We ran PBEsol on TiGeSi (P21/c) and found that its minimum atomic pair distance r_min is 2.495 Å.

We ran r2SCAN on ordered W0.25Mo0.75 (C2/m, no. 12) and found that its minimum atomic pair distance r_min is 2.733 Å.

We ran PBE on NiPtGeSi (P21/m, no. 11) and found that its minimum atomic pair distance r_min is 2.365 Å.

When ordered Al0.75In0.25P0.5Sb0.5 (Cm, no. 8) is calculated with PBE, the minimum atomic pair distance r_min is 2.361 Å.

When wolframite TaInO4 is calculated with PBEsol, the minimum atomic pair distance r_min is 1.899 Å.

We ran PBE on ordered Zr0.5Ti0.5O2 (P2/c, no. 13) and found that its minimum atomic pair distance r_min is 1.933 Å.

We ran LDA on GeSi2N4 (P21/m) and found that its minimum atomic pair distance r_min is 1.720 Å.

When AgAl3 (C2/m) is calculated with PBE, the minimum atomic pair distance r_min is 2.819 Å.

When Al2In2N3P (Cm, no. 8) is calculated with PBEsol, the minimum atomic pair distance r_min is 1.866 Å.

When In2SbBi (P21/m, no. 11) is calculated with PBEsol, the minimum atomic pair distance r_min is 3.004 Å.

When Cr2Nb2CN (P21/m, no. 11) is calculated with PBEsol, the minimum atomic pair distance r_min is 1.986 Å.

When ordered TiSi0.5Ge0.5 (C2/m, no. 12) is calculated with PBE, the minimum atomic pair distance r_min is 2.614 Å.

We ran PBEsol on ordered Al0.5Ga0.5P0.5As0.25Sb0.25 (Cm, no. 8) and found that its minimum atomic pair distance r_min is 2.362 Å.

We ran PBE on NiRuSi4 (C2/m, no. 12) and found that its minimum atomic pair distance r_min is 2.297 Å.

When Ta3Ge5Si (C2, no. 5) is calculated with PBE, the minimum atomic pair distance r_min is 2.625 Å.

When ZnSiO3 (C2/m, no. 12) is calculated with PBEsol, the minimum atomic pair distance r_min is 1.659 Å.

When ordered MgSe0.25Te0.75 (Cm, no. 8) is calculated with PBE, the minimum atomic pair distance r_min is 2.628 Å.

We ran r2SCAN on BaN2 (C2/c) and found that its minimum atomic pair distance r_min is 1.226 Å.

We ran PBEsol on NbO2 (C2/m, no. 12) and found that its minimum atomic pair distance r_min is 1.786 Å.

We ran PBEsol on monoclinic HfO2 (P21/c) and found that its minimum atomic pair distance r_min is 2.041 Å.

When Al2Cu3 (C2/m, no. 12) is calculated with PBEsol, the minimum atomic pair distance r_min is 2.523 Å.

We ran PBE on GaIn5As6 (Cm, no. 8) and found that its minimum atomic pair distance r_min is 2.519 Å.

We ran PBEsol on NiCoSi4 (C2/m, no. 12) and found that its minimum atomic pair distance r_min is 2.278 Å.

We ran r2SCAN on ZnSnSi2O6 (C2/c, no. 15) and found that its minimum atomic pair distance r_min is 1.612 Å.

We ran PBE on the (001) facet of LuNaO2 (I41/amd, no. 141) (7.5 Å film) (remark: doubtful) and found that its minimum atomic pair distance r_min is 2.069 Å.

When ordered Cs0.5Rb0.5 (P21/m, no. 11) is calculated with PBEsol, the minimum atomic pair distance r_min is 4.957 Å.

When AuPd (P2/m, no. 10) is calculated with PBEsol, the minimum atomic pair distance r_min is 2.785 Å.

When WTaGe2Si2 (C2/m, no. 12) is calculated with PBE, the minimum atomic pair distance r_min is 2.702 Å.

When La2SO6 (C2/c, no. 15) is calculated with PBEsol, the minimum atomic pair distance r_min is 1.481 Å.

When Ti6CN5 (C2/m, no. 12) is calculated with PBE, the minimum atomic pair distance r_min is 2.091 Å.

When WNb3Ta2C6 (C2/m, no. 12) is calculated with PBEsol, the minimum atomic pair distance r_min is 2.190 Å.

We ran PBE on monoclinic ZrO2 (P21/c, no. 14) and found that its minimum atomic pair distance r_min is 2.058 Å.